DFT results

HSE06@PBE gives Cl4PbSr [R-3m, rhombohedral] a computed smallest direct gap of 5.237 eV.

HSE06@PBE gives an isolated sheet of SeSn (-2% biaxial strain in its plane) a computed smallest direct gap of 1.030 eV.